| compound | space group | method | electronic DOS in a window of about ±0.2 eV centered on the Fermi energy [states/eV per atom] |
|---|---|---|---|
| MoCr7 | I4/mmm | r2SCAN-L | 0.708 |
| RbO2F2 | C2/m, #12 | DFT-HSE06 | 0.525 |